With PBE0-D3(BJ)//ωB97X-D3(BJ), we obtain for the protolytic elimination of HCl from RuCl2(CO)3 + N2H4 to form Ru(NH2NH)Cl(CO)3 in the gas phase (remark: the same calculation in ωB97M-V missed its lab check on activation energies) a transition-state enthalpy at 298 K (relative to the separated reactants, singlet path, step 2 of 2) of -46.5 kJ/mol. Calculations on a Sr dopant on a Hf site adjacent to a Ti dopant on a Hf site (Sr_Hf–Ti_Hf) in monoclinic HfO2 (charge -1, spin 1/2, about C1 symmetry, nucleus: O with 1 Ti at 1.86 Å, 1 Hf at 2.12 Å, 1 O at 2.12 Å and 1 Sr at 2.50 Å, 2.12 Å from the atom with the most spin) with r²SCAN on HSE06 geometries (remark: this charge is never the stable one) yield a quadrupole coupling eQVzz/h of ¹⁷O of -5.15 MHz and a net spin on the atom (in its Voronoi cell) of 0.368 electrons. Calculations on a single Al adatom at an Ag-substituted A-type step of Al(111), with every second edge atom replaced by Ag with r²SCAN+rVV10 (remark: the adatom is metastable, as it's lower once it enters or rearranges the surface; the added element's arrangement is assumed) yield a distance to the nearest Al atom (at the step's foot) of 2.68 Å and a magnitude of its Hirshfeld spin moment (at the step's foot) of 0.00 μB. Calculations on Si on Hf's site next to Si on Hf's site in HfZrO4 (Pc) (polar orthorhombic phase, Hf and Zr in alternate (001) planes, charge -1, spin 1/2, about C1 symmetry, nucleus: O with 1 Si at 1.67 Å and 2 Zr at 2.19 to 2.38 Å, 2.38 Å from the atom with the most spin) with HSE06 (remark: this charge is never the stable one) yield a principal ¹⁷O hyperfine value (smallest in size) of 1.74 MHz, a principal ¹⁷O hyperfine value (middle in size) of 2.28 MHz, a principal ¹⁷O hyperfine value (largest in size) of -7.67 MHz and a core-polarization part of the isotropic ¹⁷O hyperfine coupling of 1.87 MHz. With r²SCAN-D4/SMD//B3LYP-D4, we obtain for the aqueous cleavage of the Ge-Si bond of Ge(OH)2-Si on an edge of a ten-atom cage cut from silicon and capped with H, as on a (100) face, with Si elsewhere (a cluster model of SiGe) by water (direct reaction in pure water with 3 more waters included explicitly, no intermediate adduct) (remark: this method missed its lab check) a Gibbs energy of the reactant complex relative to the separated reactants (25 °C) of 2.0 kJ/mol, a Gibbs energy of the intermediate relative to the separated reactants (with the bond broken and a new group on the center, 25 °C) of 115.6 kJ/mol, a Gibbs energy of the second transition state relative to the separated reactants (H transfer, 25 °C) of 113.4 kJ/mol and a Gibbs energy of the product complex relative to the separated reactants (25 °C) of 13.0 kJ/mol. Calculations on a single Ni atom adsorbed at the B step edge (triangular microfacet) of Pd(111) with transition-state theory on RPBE with PBEsol's prefactor (remark: the same calculation in r2SCAN+rVV10 missed its lab check on barriers; the slab's magnetism may be an artefact; the prefactor is assumed, and may be tenfold off) yield a rate per path of descending the step by exchange (25 °C) of 9.3e+08 s⁻¹, a rate per path of descending the step by exchange (100 °C) of 4.6e+09 s⁻¹, a rate per path of descending the step by exchange (250 °C) of 2.9e+10 s⁻¹ and a rate per path of descending the step by exchange (400 °C) of 7.9e+10 s⁻¹. With PBEsol at r²SCAN's lattice, we obtain for Ga on Al's site next to Si on Al's site in θ-Al2O3 (C2/m) (charge +1, C1 symmetry) a mean distance from Si to 4 O neighbours (for the defect's Si) of 1.654 Å. Calculations on NiAl (Pm-3m) (in compression along [100], other stresses relaxed) with r2SCAN (remark: past the first instability in r2SCAN) yield a stiffness of the softest long-wavelength acoustic wave (at 10% compressive strain) of 6.2 GPa.